Calculated properties

r2SCAN+SOC predicts that Ti3WCN (space group Imm2, no. 44) has a density of states within about 0.2 eV of the Fermi level of 0.410 states/eV per atom.
HSE06 gives Mg2Zn2S3Te (space group P3m1, no. 156) (at a pressure of 4 GPa) a change in volume of -6.017 %.
optB88-vdW gives RhCu (space group Pm-3m, no. 221) a density of states within about 0.2 eV of the Fermi level of 1.382 states/eV per atom, a mean Fermi velocity of 3.095 10⁵ m/s, a spin polarisation near the Fermi level of -29.19 % and a largest spin moment on one atom of 0.747 μB.
r2SCAN gives Ta2W5 (space group R-3m, no. 166) a lowest optical phonon at the zone centre (negative if imaginary) of 136.7 cm⁻¹.
PBEsol+SOC predicts that BaPdH6 (space group R-3m, no. 166) has a bulk modulus of 33 GPa.
LDA predicts that NaLiSe (space group P4/nmm, no. 129) (remark: doubtful) has a hole mass (harmonic mean over directions) of 0.546 m_e.
r2SCAN gives Ca2AgY (space group P4mm, no. 99) a density of states within about 0.2 eV of the Fermi level of 1.010 states/eV per atom, a mean Fermi velocity of 2.918 10⁵ m/s, a Drude plasma energy (mean over directions) of 3.252 eV, a Drude plasma energy (in the basal plane) of 2.894 eV, a Drude plasma energy (along c) of 3.868 eV and a resistivity times mean free path, ρλ (mean over directions) of 17.72 10⁻¹⁶ Ω m².
r2SCAN gives α-magnesium sesquicarbide (-1.2% equibiaxial strain in (001)) a lowest optical phonon at the zone centre (negative if imaginary) of 108.3 cm⁻¹, a mean electronic relative permittivity of 5.160 and a long-wavelength refractive index (mean over directions) of 2.272.
r2SCAN+D3(BJ) gives Ga4BiSb3 (space group I4mm) (remark: doubtful: it relaxed to a cell whose proportions differ from the given one's by over 8%) a lowest optical phonon at the zone centre (negative if imaginary) of 36.33 cm⁻¹.
r2SCAN predicts that Hg3ZnSeTe3 (space group Pmm2, no. 25) (remark: without LO-TO splitting) has a top optical phonon of 177 cm⁻¹.
SCAN+rVV10 predicts that Pt2Si2S3O3 (space group Cm, no. 8) has a hole mass (harmonic mean over directions) of 0.958 m_e.
PET-MAD-S 1.6 (machine-learned potential) gives SnZn3Se2STe (space group Cm, no. 8) a lowest optical phonon at the zone centre (negative if imaginary) of 59.50 cm⁻¹.
HISS predicts that AlGe2Sb (space group I-42d) (remark: doubtful) has a mean electron mass of 0.29 electron masses.
LDA gives MnC2 (space group P6/mmm, no. 191) (at the lattice parameters of MnB2) a theoretical band gap of 0.0 eV.
r2SCAN gives MgLa2GaN (space group P4/mmm, no. 123) a density of states within about 0.4 eV of the Fermi level of 0.406 states/eV per atom and a highest zone-centre vibration of the computed cell of 449.5 cm⁻¹.
LDA gives HfIrCu2 (space group P4/mmm, no. 123) (at the lattice parameters of HfIrRh2) a density of states within about 0.2 eV of the Fermi level of 0.741 states/eV per atom and a mean Fermi velocity of 3.460 10⁵ m/s.